I3RbZn (Cmc21); HSE06; calculated band gap E_g: 4.1 eV
AgCdCuSe4Si (I-4); r2SCAN; calculated band gap E_g: 1.0 eV